{"compound": "amorphous InGaZnO4", "system": "O atom (neighbours Ga at 1.87 Å (which has 4 O), Zn at 1.89 Å (4 O), Zn at 1.96 Å (4 O); 2.54 Å from the defect) at an O vacancy (charge 0; the missing O was bonded to 1 In and 3 Zn; nearest metals In at 1.6 Å, Zn at 1.8 Å, Zn at 2.2 Å, Zn at 2.6 Å and In at 3.2 Å), 1 eV broadening, energy scale calibrated to ZnO's measured peak", "method": "r2SCAN with a full core hole", "remark": "such values missed their lab check; a learned potential made the glass", "onset of the O K-edge absorption (where the cross-section reaches 0.25 Mb) [eV]": 532.06, "centroid of the O K-edge absorption (over 528 to 548 eV) [eV]": 538.83, "peak energy of the O K-edge absorption (1st of 4 peaks) [eV]": 533.6, "peak energy of the O K-edge absorption (2nd of 4 peaks) [eV]": 538.4, "peak energy of the O K-edge absorption (3rd of 4 peaks) [eV]": 542.8, "peak energy of the O K-edge absorption (4th of 4 peaks) [eV]": 545.4}